Simulation summary

Ce₂MoTcSi₂ in P-4m2 by GGA-PBE -> magnetic moment 0.06 μB per atom
ZrAl₂Si in I4/mmm by GGA-PBE -> calculated Eg 0.00 eV
Ca₄Mn₂As₂Se₃ in P-3m1 by r2SCAN+rVV10 -> maximum local magnetic moment 4.02 μB, saturation magnetization 0.00 T, energy of the lowest non-ferromagnetic order relative to the ferromagnetic state -335.8 meV per magnetic atom
Pd₂AgGa in I4/mmm by r2SCAN meta-GGA -> magnetic moment 0.00 μB per atom
Mg₂TiO₄ in Imma by r2SCAN meta-GGA -> electronic part of the relative permittivity at the r²SCAN level 3.56
Zr₂Nb₆C₇ in Fm-3m by r2SCAN meta-GGA -> formation enthalpy -0.74 eV per atom
HfB₂O₅ in I4₁/amd by DD-r2SCANH with spin-orbit coupling -> calculated Eg 8.11 eV
Cs₂Sn₂Se₂S₃ in C2/c by r2SCAN+rVV10 -> atomic volume 31.0 Å³/atom
GdAg₂ in I4/mmm by GGA-PBE -> calculated Eg 0.00 eV
CsHgSe in Cm by HSEsol -> formation enthalpy -0.75 eV per atom
CrSb₃ in Im-3 by r2SCAN meta-GGA -> volumetric mass density 6.40 g/cc, signed distance to the hull of all other phases (positive above) 9 meV/atom, crystal binding energy relative to isolated atoms 2.84 eV per atom, DOS at EF 0.06 per eV per atom
Cs₄SnSeCl₄ in P2₁/m by HSE06 hybrid DFT -> calculated Eg 2.42 eV